Calculated properties

substitutional N on the Ge site with added H near the GeO2/Ge(001) interface, 4.0 angstroms inside the germanium from interface 1 | r²SCAN (remark: one site in one model; one charge is only metastable; the same calculation in HSE06 missed its lab check) | E(0/-1) − EV, with EV of Ge: 0.33 eV | E(0/-2) − EV, with EV of Ge: 0.30 eV | E(-1/-2) − EV, with EV of Ge: 0.28 eV